First-principles data

ferroelectric orthorhombic hafnium oxide (110)/copper gallium sulfide (110) interface by r²SCAN+rVV10 → work of separation 1.43 J/m², shortest distance across 1.87 Å, interface dipole -1.35 eV
RbErO2(10-14)/niobium pentoxide (111) interface by r²SCAN+rVV10 → work of separation 1.34 J/m², shortest distance across 1.87 Å, interface dipole -1.68 eV
I4/mmm XeF2(101) on Fm-3m Xe(100) by r²SCAN+rVV10 → work of separation 0.118 J/m², shortest distance across 3.28 Å, interface dipole 0.0606 eV
palladium(111)/BaMg2Sb2(0001) interface by r²SCAN+rVV10 (remark: this method failed a lab check: work of separation) → work of separation 2.34 J/m²